Q: What does r2SCAN+U give for Mg2CoO4 (space group Fd-3m)?
A: The theoretical band gap is 1.38 eV.

Task: estimate the r²SCAN result for Hf2Fe3Ir (space group P6_3/mmc).
Answer: colour CIELAB (L*) 81, colour CIELAB (a*) 1, colour CIELAB (b*) 1 and colour CIELAB (C*) 1

Q: What does r²SCAN give for CaAcZnGa (space group F-43m)?
A: The interband ε2 (3 eV) is 7.1 and the interband ε2 (5 eV) is 4.7.

Task: estimate the r²SCAN result for CrGa2Al8 (space group C2/m).
Answer: electrons per atom (filled shells, Al 3p) 2.1 and band centre from the Fermi level (filled shells, Al 3p) -4.44 eV

Q: What does r2SCAN+rVV10 give for Tl2InCl3 (space group Cmcm)?
A: The electron effective mass is 0.53 m_e.

Q: What does r²SCAN give for ScInSn2 (space group P4/mmm)?
A: The formation energy is -0.26 eV/atom.

Q: What does r²SCAN give for Fr2C2O4·H2O (space group C2/c)?
A: The energy above hull is 45 meV/atom, the density is 4.78 g/cm³ and the formation energy with spin-orbit coupling is -1.471 eV/atom.

Q: What does r²SCAN give for MgHf3Rh4 (space group R-3m)?
A: The unscreened plasma energy of free electrons is 5.06 eV, the least unscreened plasma energy over polarisations is 4.93 eV, the lowest plasmon is 12.67 eV, the sunlight absorbed by an opaque piece is 47 %, the daylight through a 10 nm film is 43 % and the width of hyperbolic range is 0.00 eV.

Task: estimate the r²SCAN result for NbPd7Pt4 (space group P-1).
Answer: nearest neighbours (Nb–Pt) 2.72 Å, nearest neighbours (Pt–Pt) 2.73 Å, nearest neighbours (Pd–Pt) 2.74 Å and nearest neighbours (Pd–Pd) 2.75 Å

Q: What does r²SCAN give for YbAu2 (space group I4/mmm)?
A: The permittivity at 633 nm (ε1) is -0.31 and the permittivity at 633 nm (ε2) is 15.

Task: estimate the r²SCAN result for CaYCuAu (space group Amm2).
Answer: mean Bader charge (Ca) 1.35 e, mean Bader charge (Y) 1.59 e, mean Bader charge (Cu) -1.19 e and mean Bader charge (Au) -1.75 e

Task: estimate the r²SCAN result for Y3Zn4Al7 (space group C2/m).
Answer: elastic constant (C44) 76.1 GPa, elastic constant (C55) 45.5 GPa, elastic constant (C66) 65.3 GPa, elastic constant (C15) 2.5 GPa, elastic constant (C25) 3.6 GPa and elastic constant (C35) 1.6 GPa

Task: estimate the r²SCAN result for Sr3Ga2Si4 (space group C2/m).
Answer: formation energy -0.43 eV/atom

Q: What does r²SCAN give for AgSb(PO4)2 (space group P-3)?
A: The shear modulus is 27.2 GPa, the Young's modulus is 66.6 GPa, the Poisson ratio is 0.22, the density is 4.60 g/cm³, the hydrostatic bulk modulus is 34.3 GPa and the universal anisotropy index is 4.0.

Task: estimate the r²SCAN result for Rh2AuSi (space group P4/mmm).
Answer: width of hyperbolic range 0.00 eV and mean interband ε2 from 800 to 2500 nm 26

Q: What does r2SCAN+U shifted to the HSE06 gap give for RbCoAsO4 (space group R-3)?
A: The refractive index at 589 nm (across c) is 1.75 and the refractive index at 589 nm (along c) is 1.73.

Q: What does r²SCAN give for La3Zn (space group P4/mmm)?
A: The unscreened plasma energy of free electrons is 3.44 eV, the least unscreened plasma energy over polarisations is 1.71 eV, the lowest plasmon is 10.87 eV, the plasmonic quality −ε1/ε2 at 633 nm is 0.28, the sunlight absorbed by an opaque piece is 35 % and the daylight through a 10 nm film is 20 %.

Task: estimate the r²SCAN result for Sc8CSe4S3 (space group R-3m).
Answer: bulk modulus 100 GPa

Q: What does r²SCAN give for Ba8CuSi16 (space group Pm) (remark: metallic, and in good metals electrons carry most of the heat)?
A: The bulk over shear modulus is 1.88, the longitudinal sound speed is 3.98 km/s, the transverse sound speed is 2.22 km/s, the mean sound speed is 2.47 km/s, the Debye temperature is 240 K and the minimum lattice thermal conductivity is 0.50 W/(m K).

Task: estimate the r²SCAN result for Sc5ZrRu4 (space group P4/mmm).
Answer: states at the Fermi level per eV per atom of its element (Sc 3d) 0.46, states at the Fermi level per eV per atom of its element (Zr 4d) 1.55 and states at the Fermi level per eV per atom of its element (Ru 4d) 0.39

Q: What does r2SCAN+rVV10 give for KHgAsSe3 (space group P2_1/m)?
A: The formation energy is -0.51 eV/atom.

Q: What does r2SCAN+U give for Zn2FeTeO6 (space group P1)?
A: The volume is 10.9 Å³/atom.

Q: What does r2SCAN+rVV10 give for Ga7Te10 (space group R32)?
A: The mean Bader basin volume (Ga) is 17.7 Å³ and the mean Bader basin volume (Te) is 41.0 Å³.

Q: What does r²SCAN give for Li2EuSiS4 (space group I-42m)?
A: The volume is 20.0 Å³/atom.

Task: estimate the r²SCAN result for LaIrPdP2 (space group P4/nmm).
Answer: wavelength (dip in reflectance) 480 nm and reflectance (dip in reflectance) 34 %

Task: estimate the r²SCAN result for Zr2Ni6Ge (space group P-3m1).
Answer: states at the Fermi level 0.67 per eV per atom

Q: What does r²SCAN give for SrMn4P2 (space group Cmmm)?
A: The states at the Fermi level is 0.38 per eV per atom.

Task: estimate the r2SCAN+rVV10 result for K4La3NpS8 (space group R-3m).
Answer: site moments (Np) 3.65 μB

Q: What does r²SCAN give for Na3CeZr2S6 (space group C2/m)?
A: The volume is 21.5 Å³/atom.

Task: estimate the r2SCAN + spin-orbit coupling result for RbKZn2P2 (space group P-3m1).
Answer: valence spin splitting 0.00 meV, valence spin splitting coefficient α 0.00 eV Å, conduction spin splitting 0.00 meV and conduction spin splitting coefficient α 0.00 eV Å

Task: estimate the r²SCAN result for Fr2NaGdF6 (space group Fm-3m).
Answer: effective density of valence states at 300 K 2.2e+21 per cm³, distance to the next valence band of its spin 0.00 eV and distance to the valence top of the other spin 0.64 eV

Task: estimate the r2SCAN+rVV10 result for C20H22Ag2F12O4S4 (space group P-1).
Answer: distance to the next valence band 0.00 eV